As2AuPd7 in I4/mmm, tetragonal; Eliashberg theory (on r2SCAN's linear response, with PBEsol's spin-orbit correction); electron–phonon coupling constant times mean square phonon energy: 76.4 meV²; Allen-Dynes logarithmic average frequency ω_ln (r2SCAN, any SOC correction included): 10.3 meV
CrB-type niobium monoboride; r2SCAN meta-GGA; electron–phonon coupling constant times mean square phonon energy: 475.6 meV²; Allen-Dynes logarithmic average frequency ω_ln (r2SCAN, any SOC correction included): 35.0 meV
GaPtZr in P-62c, hexagonal; Eliashberg theory (on r2SCAN's linear response, with PBEsol's spin-orbit correction); electron–phonon coupling constant times mean square phonon energy: 88.3 meV²; Allen-Dynes logarithmic average frequency ω_ln (r2SCAN, any SOC correction included): 12.5 meV
AsBeZr2 in P21/m, monoclinic; r2SCAN meta-GGA; electron–phonon coupling constant times mean square phonon energy: 273.2 meV²; Allen-Dynes logarithmic average frequency ω_ln calculated with the r2SCAN functional: 23.0 meV
Al3PtSc3Si2 in P-62m, hexagonal; Eliashberg theory (on r2SCAN's linear response, with PBEsol's spin-orbit correction); electron–phonon coupling constant times mean square phonon energy: 336 meV²; Allen-Dynes logarithmic average frequency ω_ln (r2SCAN, any SOC correction included): 21.9 meV
Na3Sn2 in R-3m, rhombohedral; Eliashberg theory (on r2SCAN's linear response, with PBEsol's spin-orbit correction); electron–phonon coupling constant times mean square phonon energy: 39.7 meV²; Allen-Dynes logarithmic average frequency ω_ln (r2SCAN, any SOC correction included): 5.8 meV
Ba3Nb2S7 in I4/mmm, tetragonal; r2SCAN meta-GGA; electron–phonon coupling constant times mean square phonon energy: 150 meV²; Allen-Dynes logarithmic average frequency ω_ln (r2SCAN, any SOC correction included): 17.1 meV
GaSc4Zn3 in R-3m, rhombohedral; r2SCAN meta-GGA; electron–phonon coupling constant times mean square phonon energy: 114.6 meV²; Allen-Dynes logarithmic average frequency ω_ln calculated with the r2SCAN functional: 17.8 meV